First-principles data

| Crystal | System | Theory | Remark | Result |
|---|---|---|---|---|
| Si2Cl6 adsorbed on bare GaN(10-10) | coverage 1.01 per nm², intact | ωB97M-V//r2SCAN+rVV10 | not checked against measurements; partly dissociated, with a bond stretched by over 18%; at best metastable, as a reacted form is lower in r2SCAN+rVV10 | binding energy to the surface (negative if bound) -2.71 eV |
| Mo((CH3)3CN)2Cl2 adsorbed on Mo(110) precovered with 9.1 NH per nm² | 1.75 nm² cell | rev-vdW-DF2 | this method missed its lab check on clean surfaces; the layer rearranges into a higher form than its reference, and a lower one may exist; the layer has a lower arrangement that the search missed | ΔE_ads (negative for stable adsorption) -3.38 eV |